DFT results

Ta at the Σ19 (116) symmetric tilt grain boundary about [1$\bar{1}$0] in bcc Mo, substituting for Mo 1.6 Å from the boundary plane, one solute atom per 0.61 nm² by r2SCAN meta-GGA (remark: this method missed its lab check) => segregation energy relative to a substitutional site in bulk Mo (negative = favorable segregation) -0.01 eV